First-principles data

At the GGA-PBEsol level, neutral Co on the Ru site in Ti3MoRuCo (#99) (24-atom supercell, referenced to the pure elements) shows a formation energy of 0.68 eV. According to r2SCAN+D3(BJ)+SOC, a neutral Se vacancy (site 8 of 8) in Pt5SSe8Te (#156) (45-atom supercell, referenced to the pure elements) (remark: doubtful: it includes the strain energy of another functional's geometry) has a formation energy of 1.64 eV. According to r2SCAN+rVV10, a neutral Al vacancy (6-fold site) in Sc3CoAl5 (#38) (36-atom supercell, referenced to the pure elements) has a formation energy of 2.26 eV. At the vdW-DF-C09 level, a neutral Al vacancy (site 3 of 4) in NbMoCoAl9 (#149) (36-atom supercell, referenced to the pure elements) (remark: doubtful: it includes the strain energy of another functional's geometry) shows a formation energy of 1.58 eV. At the HSE level, a neutral Ag vacancy in NbAu4Ag (#123) (24-atom supercell, referenced to the pure elements) (remark: doubtful: it includes the strain energy of another functional's geometry) shows a formation energy of 0.78 eV. According to r²SCAN, neutral interstitial La in LaTa3O9 (#62) (52-atom supercell, referenced to the pure elements) has a formation energy of 0.25 eV. According to r²SCAN, a neutral Al vacancy (next to 6 Al and 5 Pt) in Pt4Cu2Al9 (#2) (30-atom supercell, referenced to the pure elements) has a formation energy of 2.38 eV. According to GGA-PBEsol, neutral Li in an interstitial position in BiCrF6 (#148) (32-atom supercell, referenced to the pure elements) has a formation energy of -1.53 eV.